Q: What does WC give for orthorhombic NaOH (-1.5% strain along [100], no Poisson relaxation) (remark: doubtful)?
A: The hole mass (harmonic mean over directions) is 2.190 m_e.

Task: estimate the PW91 result for monoclinic InGa2AlO6 (space group Cm, no. 8) (pressurized to 3 GPa) (remark: doubtful).
Answer: hole mass (harmonic mean over directions) 4.979 m_e

Q: What does PBE give for elpasolite Cs2KInF6 (remark: doubtful)?
A: The hole mass (harmonic mean over directions) is 6.938 m_e.

Task: estimate the GLLB-SC result for cubic Tl2TeCl6 (space group Fm-3m, no. 225).
Answer: hole mass (harmonic mean over directions) 3.322 m_e

Task: estimate the PBEsol result for monoclinic Lu2GaAlS5O (space group Cm, no. 8) (fixed In2GaAlS5O cell).
Answer: hole mass (harmonic mean over directions) 0.885 m_e

Task: estimate the PBEsol result for clinoenstatite (MgSiO3) (space group P21/c, no. 14) (-0.8% (010) biaxial strain).
Answer: hole mass (harmonic mean over directions) 5.822 m_e, energy relative to the unstrained cell 0.979 meV/atom and mean in-plane stress, positive in tension -1.951 GPa

Task: estimate the PBEsol result for monoclinic AsGaY2N4 (space group Pm, no. 6) (remark: doubtful).
Answer: hole mass (harmonic mean over directions) 0.954 m_e

Q: What does vdW-DF-cx give for fluorite MgF2 (-2% uniaxial deformation along [110]) (remark: doubtful)?
A: The hole mass (harmonic mean over directions) is 2.056 m_e.

Q: What does PBEsol give for InP (-2% uniaxial deformation along [111])?
A: The hole mass (harmonic mean over directions) is 0.120 m_e, the energy relative to the unstrained cell is 3.432 meV/atom and the uniaxial stress, positive in tension is -2.134 GPa.
Measurements on unstrained InP (F-43m) find a hole mass of 0.64 m_e (density-of-states).

Task: estimate the r2SCAN result for Li3PS4 (space group I-42m) (at 5 GPa).
Answer: hole mass (harmonic mean over directions) 1.159 m_e

Q: What does PBEsol give for orthorhombic Y2NBr3 (space group Ibam, no. 72)?
A: The hole mass (harmonic mean over directions) is 0.600 m_e.

Q: What does r2SCAN give for orthorhombic Ga3P2As (space group Imm2, no. 44) (+2.4% uniaxial deformation along [001])?
A: The hole mass (harmonic mean over directions) is 0.186 m_e, the energy relative to the unstrained cell is 3.760 meV/atom and the uniaxial stress, positive in tension is 2.428 GPa.

Q: What does PBEsol give for baddeleyite (ZrO2) (+2% (001) biaxial strain, out-of-plane dimension fixed) (remark: doubtful)?
A: The hole mass (harmonic mean over directions) is 2.431 m_e.

Task: estimate the PBE result for tetragonal Li2PbNb2O7 (space group I4/mmm, no. 139).
Answer: hole mass (harmonic mean over directions) 1.092 m_e

Task: estimate the LDA result for VI2 (space group P-3m1).
Answer: hole mass (harmonic mean over directions) 1.331 m_e, shear modulus (Hill average) 14.11 GPa, Young's modulus (Hill average) 35.46 GPa, elastic constant C11 70.30 GPa, elastic constant C12 19.95 GPa and elastic constant C13 11.33 GPa

Task: estimate the LDA result for tetragonal LuScO2Cl2 (space group P4mm, no. 99) (remark: doubtful).
Answer: hole mass (harmonic mean over directions) 0.977 m_e

Task: estimate the PBE result for tetragonal CdZnC4N4S4 (space group I-4, no. 82) (+2.4% uniaxial deformation along [001]).
Answer: hole mass (harmonic mean over directions) 5.774 m_e

Q: What does RPBE give for anatase TiO2 (space group I41/amd, no. 141) (+1% (110) biaxial strain) (remark: doubtful)?
A: The hole mass (harmonic mean over directions) is 1.556 m_e.
Experimentally, unstrained TiO2 (anatase, I41/amd) has a hole mass of 0.8 m_e (298 K).

Q: What does PBE give for ZnSnO3 (space group R-3) (on the lattice of ZnGeO3)?
A: The hole mass (harmonic mean over directions) is 1.816 m_e.

Task: estimate the PBE result for a two-dimensional (2D) nanosheet of SnCdSe2 (uniaxial ε = +1.5% along the shortest lattice translation).
Answer: hole mass (harmonic mean over directions) 0.700 m_e, energy relative to the unstrained cell 0.788 meV/atom and uniaxial stress, positive in tension 0.353 N/m

Task: estimate the r²SCAN+rVV10 result for Al2SeS (space group R3m).
Answer: hole mass (harmonic mean over directions) 0.582 m_e

Task: estimate the PBEsol result for GaAlP2 (space group P-4m2) (-2.4% biaxial strain in the (100) plane, other dimensions held).
Answer: hole mass (harmonic mean over directions) 0.287 m_e, energy relative to the unstrained cell 16.37 meV/atom and mean in-plane stress, positive in tension -5.521 GPa

Q: What does LDA+SOC give for MoSeTe (space group P-6m2) (remark: doubtful)?
A: The hole mass (harmonic mean over directions) is 0.863 m_e.

Task: estimate the PBE+D3(BJ) result for InGa3Se4 (space group P3m1).
Answer: hole mass (harmonic mean over directions) 0.170 m_e, shear modulus (Hill average) 18.51 GPa, Young's modulus (Hill average) 46.10 GPa, elastic constant C11 83.67 GPa and elastic constant C12 23.82 GPa

Q: What does mBJ give for monoclinic ordered Mg0.5Zn0.5O (space group Cm, no. 8) (remark: doubtful)?
A: The hole mass (harmonic mean over directions) is 1.587 m_e.

Task: estimate the PBE result for orthorhombic BaPbTi2O6 (space group Pmm2, no. 25) (+1.6% (010) biaxial strain) (remark: doubtful: it relaxed to a cell whose proportions differ from the given one's by over 8%).
Answer: hole mass (harmonic mean over directions) 1.458 m_e, energy relative to the unstrained cell 2.043 meV/atom and mean in-plane stress, positive in tension 1.634 GPa

Q: What does r2SCAN give for tetragonal SrAl2SnO6 (space group I-42m, no. 121)?
A: The hole mass (harmonic mean over directions) is 1.271 m_e.

Q: What does r2SCAN give for SnZrSe4 (space group I-4) (+2% biaxial strain in the (001) plane)?
A: The hole mass (harmonic mean over directions) is 0.919 m_e, the energy relative to the unstrained cell is 0.514 meV/atom and the mean in-plane stress, positive in tension is 0.139 GPa.

Q: What does revPBE give for orthorhombic CaCdSSe (space group Pmm2, no. 25) (remark: doubtful)?
A: The hole mass (harmonic mean over directions) is 2.622 m_e.

Q: What does LDA give for Rb2SrPbBr6 (space group P21/c)?
A: The hole mass (harmonic mean over directions) is 0.500 m_e.

Q: What does GFN1-xTB (tight binding) give for monoclinic ordered Hf0.25Ti0.75O2 (space group P2, no. 3) (+3% (001) biaxial strain, out-of-plane dimension fixed)?
A: The hole mass (harmonic mean over directions) is 1.189 m_e, the energy relative to the unstrained cell is 12.83 meV/atom and the mean in-plane stress, positive in tension is 6.537 GPa.

Task: estimate the PBE result for tetragonal SrBaTi2O6 (space group P4/mmm, no. 123) (remark: doubtful).
Answer: hole mass (harmonic mean over directions) 1.188 m_e